Relaxed structures from a DFT study of these cases:
- tetrakis(dimethylamido)hafnium adsorbed on a full inhibitor layer of (dimethylamino)trimethylsilane (bound by SiMe3(NMe2) → SiC3H9* + C2H6N*; 1.1 per nm²) on Ru(0001), with a quarter layer of O in hcp hollows (2×2)
- the reaction O-[C3H9Si]* + Hf(NMe2)4 → O-Hf(NMe2)3* + [C3H9Si]NMe2 (Hf(NMe2)4 = tetrakis(dimethylamido)hafnium) at a full inhibitor layer of (dimethylamino)trimethylsilane (bound by SiMe3(NMe2) → SiC3H9* + C2H6N*; 1.1 per nm²) on Ru(0001), with a quarter layer of O in hcp hollows (2×2)
- the reaction Hf(NMe2)4 → C8H23HfN4* + H* (by C-H scission, on the surface's metal atoms; Hf(NMe2)4 = tetrakis(dimethylamido)hafnium) at a full inhibitor layer of (dimethylamino)trimethylsilane (bound by SiMe3(NMe2) → SiC3H9* + C2H6N*; 1.1 per nm²) on Ru(0001), with a quarter layer of O in hcp hollows (2×2)
- tetrakis(dimethylamido)hafnium adsorbed on a full inhibitor layer of (dimethylamino)trimethylsilane (bound by SiMe3(NMe2) → SiC3H9* + C2H6N*; 1.1 per nm²), less one molecule per cell, on Ru(0001), with a quarter layer of O in hcp hollows (2×2)
- the reaction Hf(NMe2)4 → C8H23HfN4* + H* (by C-H scission, on the surface's metal atoms; Hf(NMe2)4 = tetrakis(dimethylamido)hafnium) at a full inhibitor layer of (dimethylamino)trimethylsilane (bound by SiMe3(NMe2) → SiC3H9* + C2H6N*; 1.1 per nm²), less one molecule per cell, on Ru(0001), with a quarter layer of O in hcp hollows (2×2)

They can include metastable forms and reference structures, such as a clean host or a free molecule. Learned potentials proposed many of the starting structures, and made any amorphous part.

A slab (C18H54HfN6O7Ru112Si2), relaxed in r2SCAN+rVV10 with the first 56 atoms held:
200
Lattice="14.2712 0 0 -7.1356 12.3592 0 0 0 30" pbc="T T F"
Ru 4.077 0.589 6
Ru 11.213 0.589 6
Ru -0.51 1.471 6
Ru 6.626 1.471 6
Ru 2.039 2.354 6
Ru 9.174 2.354 6
Ru 4.587 3.237 6
Ru 11.723 3.237 6
Ru 0 4.12 6
Ru 7.136 4.12 6
Ru 2.548 5.003 6
Ru 9.684 5.003 6
Ru -2.039 5.885 6
Ru 5.097 5.885 6
Ru 0.51 6.768 6
Ru 7.645 6.768 6
Ru -4.078 7.651 6
Ru 3.058 7.651 6
Ru -1.529 8.534 6
Ru 5.607 8.534 6
Ru 1.019 9.417 6
Ru 8.155 9.417 6
Ru -3.568 10.299 6
Ru 3.568 10.299 6
Ru -1.019 11.182 6
Ru 6.116 11.182 6
Ru -5.606 12.065 6
Ru 1.529 12.065 6
Ru 5.606 0.294 8.126
Ru 12.742 0.294 8.126
Ru 1.019 1.177 8.126
Ru 8.155 1.177 8.126
Ru 3.568 2.06 8.126
Ru 10.703 2.06 8.126
Ru -1.019 2.943 8.126
Ru 6.116 2.943 8.126
Ru 1.529 3.826 8.126
Ru 8.665 3.826 8.126
Ru 4.078 4.708 8.126
Ru 11.213 4.708 8.126
Ru -0.51 5.591 8.126
Ru 6.626 5.591 8.126
Ru 2.039 6.474 8.126
Ru 9.174 6.474 8.126
Ru -2.549 7.357 8.126
Ru 4.587 7.357 8.126
Ru 0 8.239 8.126
Ru 7.136 8.239 8.126
Ru -4.587 9.122 8.126
Ru 2.548 9.122 8.126
Ru -2.039 10.005 8.126
Ru 5.097 10.005 8.126
Ru 0.51 10.888 8.126
Ru 7.645 10.888 8.126
Ru -4.077 11.771 8.126
Ru 3.058 11.771 8.126
Ru 4.078 0.597 10.217
Ru 11.229 0.609 10.214
Ru -0.514 1.469 10.239
Ru 9.19 2.358 10.228
Ru 0.004 4.119 10.249
Ru 2.551 4.983 10.247
Ru 5.087 5.889 10.235
Ru 0.493 6.777 10.25
Ru -4.084 7.65 10.229
Ru 1.024 9.409 10.218
Ru 6.635 1.439 10.264
Ru 2.046 2.348 10.25
Ru 4.556 3.238 10.268
Ru 11.715 3.223 10.256
Ru 7.166 4.153 10.27
Ru 9.671 4.992 10.261
Ru -2.026 5.897 10.251
Ru 7.619 6.754 10.261
Ru 3.081 7.643 10.275
Ru -1.525 8.5 10.267
Ru 5.584 8.5 10.259
Ru 8.169 9.408 10.25
Ru -3.608 10.304 10.273
Ru 3.55 10.272 10.251
Ru -0.998 11.202 10.276
Ru 6.119 11.187 10.267
Ru -5.589 12.068 10.257
Ru 1.515 12.056 10.281
Ru 12.752 0.333 12.313
Ru 8.093 1.093 12.346
Ru 0.96 1.199 12.286
Ru 6.11 2.935 12.254
Ru -1 2.968 12.284
Ru 1.558 3.806 12.3
Ru 4.016 4.646 12.349
Ru 11.267 4.69 12.275
Ru -0.519 5.607 12.311
Ru 2.018 6.434 12.276
Ru 9.171 6.476 12.308
Ru 7.077 8.261 12.329
Ru 2.589 9.103 12.339
Ru -2.02 10.001 12.262
Ru 5.064 9.997 12.268
Ru 7.641 10.91 12.273
Ru 3.105 11.791 12.274
Ru 5.7 0.286 12.359
Ru 10.783 2.042 12.38
Ru 3.527 2.145 12.36
Ru 8.658 3.912 12.421
Ru -2.43 7.326 12.352
Ru -0.047 8.17 12.354
Ru -4.615 9.226 12.443
Ru 0.485 10.969 12.375
Ru -4.115 11.725 12.42
Ru 6.714 5.547 12.509
Ru 4.544 7.431 12.597
O 4.125 0.664 13.53
O 9.15 2.304 13.501
O -4.009 7.622 13.52
O 1.01 9.409 13.526
O 4.971 5.71 13.774
O 11.314 0.544 13.884
N 7.734 4.639 14.121
N -4.315 10.492 14.104
H 6.228 3.075 14.244
H -2.246 9.866 14.285
H 5.031 10.261 14.27
H 2.204 5.231 14.36
C 6.539 8.231 14.397
H -6.33 11.044 14.506
H 9.183 6.111 14.642
N 5.098 8.125 14.564
H -1.046 5.581 14.728
H 7.046 7.357 14.798
H 3.477 9.466 14.752
H 4.002 3.328 14.927
C 6.969 3.643 14.855
H 6.924 9.127 14.887
C 4.557 9.425 14.874
C -3.107 10.246 14.884
H 1.014 2.881 15.014
C -5.383 10.844 15.034
C 8.521 5.383 15.11
H 11.876 3.237 15.232
H 7.636 2.894 15.298
O 2.238 5.613 15.28
H -2.771 11.162 15.381
Si 11.344 0.821 15.538
H -0.461 7.057 15.505
H 1.976 8.127 15.527
H 13.789 0.645 15.636
H 6.365 4.119 15.634
H -3.285 9.454 15.622
H -5.126 11.763 15.577
H 10.197 2.973 15.682
H 9.14 4.687 15.686
C -0.63 5.989 15.661
H 7.843 5.9 15.793
H -5.557 10.035 15.755
H 8.946 0.473 15.871
C 11.219 2.648 15.879
Hf 4.42 6.247 15.929
H 4.796 9.723 15.905
H 2.643 11.287 15.881
C 4.124 3.115 15.995
C 0.676 3.248 15.989
H 4.966 2.408 16.095
H -0.389 3.02 16.067
H 5.947 11.463 16.127
C 12.971 0.186 16.199
Si 0.903 5.086 16.211
C 2.71 12.32 16.227
H 3.229 2.567 16.318
H -1.41 5.872 16.423
C 2.173 8.311 16.585
H 2.338 9.39 16.714
H 1.193 2.682 16.767
N 4.326 4.324 16.765
H 11.464 2.874 16.922
H 5.898 8.667 17.044
N 6.099 6.563 17.14
N 3.301 7.544 17.076
H 1.249 8.08 17.136
H 7.571 8.09 17.149
H 13.093 0.467 17.25
H 2.694 12.316 17.32
C 6.538 7.905 17.485
H 6.726 4.613 17.654
H 7.945 5.871 17.901
C 1.13 5.416 18.027
C 6.869 5.646 17.96
C 4.338 3.983 18.171
H 0.89 6.442 18.302
H 5.165 3.302 18.431
H 2.129 5.187 18.388
H 3.412 3.462 18.46
C 3.53 7.871 18.468
H 0.422 4.764 18.551
H 6.528 8.059 18.575
H 3.79 8.935 18.597
H 4.432 4.872 18.797
H 4.34 7.272 18.884
H 6.598 5.729 19.025
H 2.63 7.692 19.073

A slab (C13H39HfN5O7Ru112Si), relaxed in r2SCAN+rVV10 with the first 56 atoms held:
178
Lattice="14.2712 0 0 -7.1356 12.3592 0 0 0 25" pbc="T T F"
Ru 4.077 0.589 6
Ru 11.213 0.589 6
Ru -0.51 1.471 6
Ru 6.626 1.471 6
Ru 2.039 2.354 6
Ru 9.174 2.354 6
Ru 4.587 3.237 6
Ru 11.723 3.237 6
Ru 0 4.12 6
Ru 7.136 4.12 6
Ru 2.548 5.003 6
Ru 9.684 5.003 6
Ru -2.039 5.885 6
Ru 5.097 5.885 6
Ru 0.51 6.768 6
Ru 7.645 6.768 6
Ru -4.078 7.651 6
Ru 3.058 7.651 6
Ru -1.529 8.534 6
Ru 5.607 8.534 6
Ru 1.019 9.417 6
Ru 8.155 9.417 6
Ru -3.568 10.299 6
Ru 3.568 10.299 6
Ru -1.019 11.182 6
Ru 6.116 11.182 6
Ru -5.606 12.065 6
Ru 1.529 12.065 6
Ru 5.606 0.294 8.126
Ru 12.742 0.294 8.126
Ru 1.019 1.177 8.126
Ru 8.155 1.177 8.126
Ru 3.568 2.06 8.126
Ru 10.703 2.06 8.126
Ru -1.019 2.943 8.126
Ru 6.116 2.943 8.126
Ru 1.529 3.826 8.126
Ru 8.665 3.826 8.126
Ru 4.078 4.708 8.126
Ru 11.213 4.708 8.126
Ru -0.51 5.591 8.126
Ru 6.626 5.591 8.126
Ru 2.039 6.474 8.126
Ru 9.174 6.474 8.126
Ru -2.549 7.357 8.126
Ru 4.587 7.357 8.126
Ru 0 8.239 8.126
Ru 7.136 8.239 8.126
Ru -4.587 9.122 8.126
Ru 2.548 9.122 8.126
Ru -2.039 10.005 8.126
Ru 5.097 10.005 8.126
Ru 0.51 10.888 8.126
Ru 7.645 10.888 8.126
Ru -4.077 11.771 8.126
Ru 3.058 11.771 8.126
Ru 4.079 0.584 10.215
Ru 11.219 0.606 10.242
Ru 9.178 2.351 10.223
Ru -0.007 4.114 10.218
Ru 5.086 5.893 10.229
Ru -4.082 7.648 10.215
Ru 1.033 9.425 10.199
Ru 3.572 10.278 10.243
Ru 6.12 11.179 10.235
Ru 6.643 1.439 10.279
Ru -0.518 1.482 10.254
Ru 2.047 2.365 10.282
Ru 4.551 3.242 10.275
Ru 11.732 3.207 10.272
Ru 7.164 4.152 10.264
Ru 2.538 4.995 10.292
Ru 9.66 4.985 10.264
Ru -2.017 5.898 10.268
Ru 0.497 6.747 10.26
Ru 7.626 6.751 10.263
Ru 3.07 7.651 10.279
Ru -1.547 8.522 10.255
Ru 5.592 8.526 10.265
Ru 8.167 9.426 10.256
Ru -3.566 10.298 10.297
Ru -1.015 11.184 10.287
Ru -5.596 12.053 10.261
Ru 1.516 12.067 10.28
Ru 12.717 0.3 12.311
Ru 0.987 1.141 12.28
Ru 6.107 2.933 12.259
Ru 11.213 4.701 12.274
Ru 9.143 6.454 12.293
Ru -2.469 7.328 12.338
Ru -0.023 8.207 12.256
Ru 7.118 8.291 12.279
Ru 2.566 9.107 12.319
Ru 5.092 10.011 12.325
Ru 7.702 10.865 12.296
Ru 3.117 11.755 12.29
Ru 5.69 0.281 12.359
Ru 8.106 1.087 12.366
Ru 10.765 2.061 12.362
Ru 3.518 2.154 12.362
Ru -1.107 2.853 12.352
Ru 1.593 3.791 12.369
Ru 4.001 4.648 12.352
Ru -0.562 5.669 12.366
Ru 2.013 6.526 12.429
Ru 4.564 7.45 12.36
Ru -4.629 9.218 12.356
Ru -1.991 9.965 12.431
Ru 0.503 10.947 12.36
Ru -4.135 11.716 12.361
Ru 8.629 3.908 12.462
Ru 6.713 5.575 12.451
O 4.06 0.61 13.494
O 9.18 2.273 13.542
O -0.055 4.089 13.484
O 5.027 5.893 13.511
O -4.091 7.658 13.477
O 0.978 9.37 13.657
O 4.678 11.502 13.891
N 7.576 4.639 14.135
H 6.152 2.963 14.217
N 1.891 6.835 14.65
N -1.651 9.772 14.65
H 8.892 6.199 14.72
C 6.742 3.676 14.847
H -2.935 6.347 14.822
H 3.081 8.603 14.758
H -0.173 11.31 14.796
H 2.874 4.987 15.027
H 3.974 7.103 15.047
H -1.847 11.865 15.006
H 1.101 4.913 15.097
Hf -0.073 8.057 15.073
H -0.461 1.338 15.164
C 8.257 5.433 15.163
C 3.016 7.609 15.206
H -3.303 8.53 15.169
C -1.151 11.044 15.206
H -6.748 12.144 15.177
C 1.967 5.528 15.327
H -3.631 10.264 15.276
H -2.264 4.82 15.419
C -2.869 9.488 15.433
H 7.363 3.029 15.477
H 5.992 4.196 15.453
Si 5.075 11.811 15.492
C 13.841 0.35 15.635
H 10.902 1.518 15.692
C -2.424 5.885 15.663
H 8.881 4.778 15.784
H 7.515 5.928 15.802
H 6.026 9.579 15.816
H 2.003 10.245 15.76
H 9.86 0.125 15.947
N -1.175 6.553 15.958
C 10.85 0.532 16.163
H 2.875 7.732 16.288
C 5.265 10.165 16.342
H -1.044 10.956 16.293
H 2.025 5.668 16.413
H 4.346 9.582 16.356
H -3.101 5.923 16.531
H -2.621 9.478 16.504
H -0.186 0.488 16.694
N 0.57 9.05 16.738
C 1.562 10.105 16.748
H -0.379 4.856 16.948
C -0.593 5.918 17.135
H 1.117 11.064 17.053
H 10.939 0.667 17.245
H 0.337 6.4 17.439
H 5.598 10.298 17.375
H 2.373 9.891 17.46
H -1.288 5.969 17.986
H -0.9 8.274 18.038
C -0.068 8.975 18.041
H -0.463 9.959 18.336
H 0.642 8.669 18.823

A slab (C13H39HfN5O7Ru112Si), relaxed in r2SCAN+rVV10 with the first 56 atoms held:
178
Lattice="14.2712 0 0 -7.1356 12.3592 0 0 0 25" pbc="T T F"
Ru 4.077 0.589 6
Ru 11.213 0.589 6
Ru -0.51 1.471 6
Ru 6.626 1.471 6
Ru 2.039 2.354 6
Ru 9.174 2.354 6
Ru 4.587 3.237 6
Ru 11.723 3.237 6
Ru 0 4.12 6
Ru 7.136 4.12 6
Ru 2.548 5.003 6
Ru 9.684 5.003 6
Ru -2.039 5.885 6
Ru 5.097 5.885 6
Ru 0.51 6.768 6
Ru 7.645 6.768 6
Ru -4.078 7.651 6
Ru 3.058 7.651 6
Ru -1.529 8.534 6
Ru 5.607 8.534 6
Ru 1.019 9.417 6
Ru 8.155 9.417 6
Ru -3.568 10.299 6
Ru 3.568 10.299 6
Ru -1.019 11.182 6
Ru 6.116 11.182 6
Ru -5.606 12.065 6
Ru 1.529 12.065 6
Ru 5.606 0.294 8.126
Ru 12.742 0.294 8.126
Ru 1.019 1.177 8.126
Ru 8.155 1.177 8.126
Ru 3.568 2.06 8.126
Ru 10.703 2.06 8.126
Ru -1.019 2.943 8.126
Ru 6.116 2.943 8.126
Ru 1.529 3.826 8.126
Ru 8.665 3.826 8.126
Ru 4.078 4.708 8.126
Ru 11.213 4.708 8.126
Ru -0.51 5.591 8.126
Ru 6.626 5.591 8.126
Ru 2.039 6.474 8.126
Ru 9.174 6.474 8.126
Ru -2.549 7.357 8.126
Ru 4.587 7.357 8.126
Ru 0 8.239 8.126
Ru 7.136 8.239 8.126
Ru -4.587 9.122 8.126
Ru 2.548 9.122 8.126
Ru -2.039 10.005 8.126
Ru 5.097 10.005 8.126
Ru 0.51 10.888 8.126
Ru 7.645 10.888 8.126
Ru -4.077 11.771 8.126
Ru 3.058 11.771 8.126
Ru 4.081 0.582 10.215
Ru 11.216 0.605 10.24
Ru 9.176 2.351 10.224
Ru -0.009 4.115 10.216
Ru 5.086 5.896 10.229
Ru -4.078 7.65 10.215
Ru -1.558 8.521 10.236
Ru 1.027 9.427 10.196
Ru 3.572 10.274 10.239
Ru 6.119 11.18 10.234
Ru 6.64 1.441 10.271
Ru -0.517 1.482 10.256
Ru 2.044 2.365 10.278
Ru 4.551 3.246 10.27
Ru 11.731 3.207 10.272
Ru 7.162 4.154 10.261
Ru 2.537 4.996 10.29
Ru 9.658 4.986 10.262
Ru -2.019 5.899 10.271
Ru 0.495 6.746 10.259
Ru 7.624 6.752 10.261
Ru 3.069 7.651 10.277
Ru 5.593 8.526 10.265
Ru 8.168 9.426 10.255
Ru -3.562 10.299 10.302
Ru -1.015 11.187 10.259
Ru -5.595 12.054 10.261
Ru 1.51 12.067 10.283
Ru -0.026 8.209 12.246
Ru 5.668 0.291 12.348
Ru 12.718 0.3 12.311
Ru 0.989 1.141 12.277
Ru 6.11 2.927 12.251
Ru 4.001 4.651 12.348
Ru 11.213 4.7 12.272
Ru 9.143 6.455 12.29
Ru -2.47 7.33 12.336
Ru 7.12 8.291 12.278
Ru 2.553 9.096 12.316
Ru 5.092 10.009 12.32
Ru 7.698 10.866 12.295
Ru 3.131 11.749 12.323
Ru 8.097 1.119 12.39
Ru 10.766 2.064 12.361
Ru 3.516 2.162 12.356
Ru -1.105 2.852 12.354
Ru 1.591 3.79 12.365
Ru 6.708 5.58 12.449
Ru -0.563 5.666 12.362
Ru 2.019 6.516 12.426
Ru 4.566 7.449 12.358
Ru -4.631 9.218 12.361
Ru 0.499 10.9 12.371
Ru -4.139 11.718 12.366
Ru 8.626 3.917 12.459
Ru -2.018 9.975 12.57
H 1.625 12.003 13.374
O 4.049 0.641 13.497
O 9.195 2.326 13.549
O -0.054 4.088 13.487
O 5.025 5.897 13.512
O -4.086 7.651 13.478
O 0.953 9.286 13.69
O 4.697 11.5 13.896
N 7.571 4.648 14.133
H 6.131 2.989 14.215
C -1.481 10.731 14.511
H -2.859 6.067 14.746
H 8.896 6.201 14.718
N 1.956 6.757 14.672
N -1.782 9.392 14.682
H -0.442 11.022 14.654
C 6.74 3.684 14.845
H 3.064 8.576 14.789
H -2.196 11.448 14.914
H 3.017 4.946 15.019
H 1.248 4.797 15.083
H 4.024 7.118 15.078
Hf -0.011 7.878 15.052
H -0.469 1.318 15.192
C 8.253 5.441 15.161
C 3.044 7.58 15.236
H -3.784 9.852 15.243
H -6.778 12.115 15.243
C 2.088 5.443 15.327
H -2.143 4.586 15.409
H 7.363 3.025 15.461
H 6.002 4.204 15.467
H -3.304 8.167 15.501
C -2.96 9.194 15.542
Si 5.036 11.821 15.506
H 10.846 1.531 15.628
C -2.347 5.65 15.615
C 13.811 0.338 15.679
H 1.861 10.263 15.676
H 8.868 4.783 15.788
H 7.51 5.944 15.794
H 9.817 0.137 15.934
N -1.131 6.376 15.905
H 5.884 9.548 15.876
C 10.804 0.56 16.133
H 2.894 7.695 16.319
H 2.138 5.566 16.417
H 4.207 9.653 16.421
C 5.157 10.186 16.389
H -3.043 5.691 16.468
H -2.667 9.434 16.569
C 1.357 10.176 16.638
H -0.236 0.488 16.741
N 0.488 9.016 16.678
H 0.785 11.104 16.803
H -0.261 4.751 16.953
C -0.527 5.806 17.103
H 10.895 0.732 17.209
H 0.382 6.341 17.392
H 2.124 10.133 17.426
H 5.499 10.328 17.418
H -1.222 5.856 17.955
H -0.933 8.171 17.989
C -0.187 8.964 17.962
H -0.703 9.914 18.168
H 0.523 8.8 18.787
